[MACE-MPA-0 (machine-learned potential)] MgCd4S4Te (R3m, #160), +2.4% uniaxial strain along [0001]: strain energy = 2.640 meV/atom, uniaxial stress σ (positive in tension) = 1.317 GPa
[PET-MAD-S 1.6 (machine-learned potential)] Ga3Al2As5 (I-4m2, #119), +1% biaxial strain in the (001) plane: strain energy = 1.476 meV/atom, mean in-plane stress σ_∥ (positive = tensile) = 1.025 GPa
[PET-OMat-S (machine-learned potential)] Ge6SiC (P3m1, #156), -2.4% biaxial strain in the (0001) plane: strain energy = 12.14 meV/atom, mean in-plane stress σ_∥ (positive = tensile) = -4.068 GPa
[EAM (force field)] Ti5Cu6Al (Immm, #71), +0.8% biaxial strain in the (010) plane (remark: doubtful: it relaxed to a cell whose proportions differ from the given one's by over 8%): strain energy = 0.091 meV/atom, mean in-plane stress σ_∥ (positive = tensile) = 0.137 GPa
[SOGGA11] Sn3Ge3Se5Te (P4mm, #99), -0.8% biaxial strain in the (001) plane: strain energy = 2.389 meV/atom, mean in-plane stress σ_∥ (positive = tensile) = -1.738 GPa
[MACE-MPA-0 (machine-learned potential)] TiNbRu2Co2 (Imm2), +2.25% biaxial strain in the (010) plane: strain energy = 12.37 meV/atom, mean in-plane stress σ_∥ (positive = tensile) = 6.040 GPa
[PET-OMAD-S (machine-learned potential)] Nb3Au2 (I4/mmm, #139), -1.5% uniaxial strain along [001]: strain energy = 2.358 meV/atom, uniaxial stress σ (positive in tension) = -2.974 GPa
[r2SCAN] Mn3Zn11 (Immm, #71), -3% biaxial strain in the (001) plane (remark: doubtful): strain energy = 17.38 meV/atom, mean in-plane stress σ_∥ (positive = tensile) = -6.632 GPa
[rigid-ion Morse (force field)] Sc2O3 (Pbca), +3.6% biaxial strain in the (100) plane: strain energy = 29.92 meV/atom, mean in-plane stress σ_∥ (positive = tensile) = 10.84 GPa
[r2SCAN] In5GaSb6 (C222, #21), +3% biaxial strain in the (010) plane, other dimensions held: strain energy = 17.06 meV/atom, mean in-plane stress σ_∥ (positive = tensile) = 2.566 GPa
[PET-OMAD-S (machine-learned potential)] TiZrN2 (C2/m), -0.8% uniaxial strain along [010]: strain energy = 0.610 meV/atom, uniaxial stress σ (positive in tension) = -2.371 GPa
[MACE-MPA-0 (machine-learned potential)] Ge3Se4 (C2/m), -1.6% biaxial strain in the (010) plane: strain energy = 2.677 meV/atom, mean in-plane stress σ_∥ (positive = tensile) = -1.158 GPa